Ti3Mo2Ni in P4/mmm by HSE06 => electronic DOS in a window of about ±0.4 eV centered on the Fermi energy 0.856 states/eV per atom
CaPtPdAl2 in P4/nmm, neutral Pt antisite on the Al site (4-fold site), simulation box of 30 atoms by r2SCAN+SOC => electronic DOS in a window of about ±0.4 eV centered on the Fermi energy 0.424 states/eV per atom
AuBi2As in R3m, Ge on the As site, sublattice concentration 1/7 by HSE06 => electronic DOS in a window of about ±0.4 eV centered on the Fermi energy 0.384 states/eV per atom
Sr3Mg4La in P4/mmm, Ca on the Sr site (8-fold site), sublattice concentration 1/12 by PBEsol => electronic DOS in a window of about ±0.4 eV centered on the Fermi energy 0.930 states/eV per atom